Calculated properties

Cs2InGaSe4 [C2, no. 5] by LDA -> hole effective mass m_h* harmonically averaged over directions 0.999 m_e, polycrystalline shear modulus in the Voigt-Reuss-Hill approximation 7.61 GPa, isotropic Young's modulus in the Voigt–Reuss–Hill (VRH) scheme 19.84 GPa, highest phonon frequency at q = 0 for the cell used in the calculation 265.2 cm^-1, mixing energy relative to CsInSe2 and CsGaSe2 in the C2/c structure 4.521 meV/atom, Voigt-Reuss-Hill Poisson ratio ν_VRH 0.303
SrYCuSe3 [Cmcm, no. 63] by PBEsol -> hole effective mass m_h* harmonically averaged over directions 0.403 m_e
Mg3Sn2ZnO6 [Pm, no. 6] by HSE06 (remark: doubtful) -> hole effective mass m_h* harmonically averaged over directions 2.305 m_e
LiHfPdAl [F-43m] by PBEsol -> hole effective mass m_h* harmonically averaged over directions 0.648 m_e, polycrystalline shear modulus in the Voigt-Reuss-Hill approximation 74.96 GPa, isotropic Young's modulus in the Voigt–Reuss–Hill (VRH) scheme 188.1 GPa, elastic tensor component C11 189.2 GPa, elastic tensor component C12 97.35 GPa
Sr2Sb2O2S3 [C2/m] by TASK -> hole effective mass m_h* harmonically averaged over directions 0.567 m_e
BeZn3TeS3 [R3m, no. 160] by r2SCAN -> hole effective mass m_h* harmonically averaged over directions 0.415 m_e
YScCu2O2Se2 [P4mm, no. 99] by TASK (remark: doubtful) -> hole effective mass m_h* harmonically averaged over directions 0.775 m_e
Pb2MgSnTe4 [R-3m, no. 166] by PBEsol -> hole effective mass m_h* harmonically averaged over directions 0.120 m_e, polycrystalline shear modulus in the Voigt-Reuss-Hill approximation 24.97 GPa, isotropic Young's modulus in the Voigt–Reuss–Hill (VRH) scheme 63.56 GPa, elastic tensor component C11 77.05 GPa, elastic tensor component C12 26.60 GPa
Rb4BiAsSb4 [Fmm2, no. 42] by r2SCAN -> hole effective mass m_h* harmonically averaged over directions 0.362 m_e
B2NP [Pmn21] by LDA -> hole effective mass m_h* harmonically averaged over directions 0.383 m_e
Ba2MgTe2F2 [P-4m2, no. 115] by PBEsol (remark: doubtful) -> hole effective mass m_h* harmonically averaged over directions 0.758 m_e
GaPS2TeSe [P1] by SCAN+rVV10 -> hole effective mass m_h* harmonically averaged over directions 0.623 m_e
Mg2Cd2BeTe5 [R3m, no. 160] by PBEsol -> hole effective mass m_h* harmonically averaged over directions 0.281 m_e, polycrystalline shear modulus in the Voigt-Reuss-Hill approximation 14.04 GPa, isotropic Young's modulus in the Voigt–Reuss–Hill (VRH) scheme 37.83 GPa, elastic tensor component C11 60.72 GPa, elastic tensor component C12 30.58 GPa
NaScCdH6 [P-6, no. 174] by MGGAC -> hole effective mass m_h* harmonically averaged over directions 1.745 m_e
Mg2AlIn3O8 [R-3m] by r2SCAN -> hole effective mass m_h* harmonically averaged over directions 1.349 m_e
Pb4SSe2Te [R3m, no. 160] by HSE06 (remark: doubtful) -> hole effective mass m_h* harmonically averaged over directions 0.140 m_e
LiCuInAlSe4 [I-4, no. 82] by PBEsol -> hole effective mass m_h* harmonically averaged over directions 0.501 m_e, polycrystalline shear modulus in the Voigt-Reuss-Hill approximation 19.68 GPa, isotropic Young's modulus in the Voigt–Reuss–Hill (VRH) scheme 52.20 GPa, elastic tensor component C11 64.92 GPa, elastic tensor component C12 41.27 GPa, elastic tensor component C13 42.01 GPa
LiCu2VSe2S2 [P2, no. 3] by PBEsol (remark: doubtful) -> hole effective mass m_h* harmonically averaged over directions 0.669 m_e
Pb2LaNbO6 [I4/m] by TASK -> hole effective mass m_h* harmonically averaged over directions 0.691 m_e
Cs2MgZnAg2Se4 [C222, no. 21] by N12 -> hole effective mass m_h* harmonically averaged over directions 0.750 m_e, polycrystalline shear modulus in the Voigt-Reuss-Hill approximation 8.20 GPa, isotropic Young's modulus in the Voigt–Reuss–Hill (VRH) scheme 21.30 GPa, highest phonon frequency at q = 0 for the cell used in the calculation 288.0 cm^-1, mixing energy relative to CsMgAgSe2 and CsZnAgSe2 in the Cmme structure -0.670 meV/atom, Voigt-Reuss-Hill Poisson ratio ν_VRH 0.299
AsP5 [Cm, no. 8] by rev-vdW-DF2 (remark: doubtful: the gap is so narrow that the bands may be inverted) -> hole effective mass m_h* harmonically averaged over directions 0.423 m_e
Rb2AgInBr4 [P2/m, no. 10] by PBEsol -> hole effective mass m_h* harmonically averaged over directions 1.323 m_e, polycrystalline shear modulus in the Voigt-Reuss-Hill approximation 6.28 GPa, isotropic Young's modulus in the Voigt–Reuss–Hill (VRH) scheme 16.81 GPa, Voigt-Reuss-Hill Poisson ratio ν_VRH 0.338, aggregate compressional wave velocity V_P 2.421 km/s
In6Si5 [R-3c, no. 167] by r2SCAN+D3(BJ)-ATM -> hole effective mass m_h* harmonically averaged over directions 0.207 m_e
CsCa4P2As [P4/mmm] by PBEsol -> hole effective mass m_h* harmonically averaged over directions 0.489 m_e, elastic tensor component C11 56.44 GPa, elastic tensor component C12 13.30 GPa, elastic tensor component C13 4.26 GPa, elastic tensor component C33 23.67 GPa
ordered Mg0.875Hg0.125O [R-3m, no. 166] by PBEsol -> hole effective mass m_h* harmonically averaged over directions 4.907 m_e
Sc2Hf2O7 [C2/m, no. 12] by r2SCAN -> hole effective mass m_h* harmonically averaged over directions 2.010 m_e
AlGaSb2O8 [P2, no. 3] by r2SCAN (remark: doubtful) -> hole effective mass m_h* harmonically averaged over directions 4.082 m_e
Cu4Zn2Si2Se5S3 [P1, no. 1] by r2SCAN+rVV10+SOC -> hole effective mass m_h* harmonically averaged over directions 0.566 m_e
Cs2K2BeAs2 [R-3m] by LDA+SOC -> hole effective mass m_h* harmonically averaged over directions 1.325 m_e
LaZrBiO6 [P312, no. 149] by r2SCAN (remark: doubtful) -> hole effective mass m_h* harmonically averaged over directions 3.184 m_e
cesium silver bismuth bromide double perovskite, under 1 GPa pressure by TASK -> hole effective mass m_h* harmonically averaged over directions 0.367 m_e
Hf2SnGeO8 [Cmmm] by MGGAC -> hole effective mass m_h* harmonically averaged over directions 1.747 m_e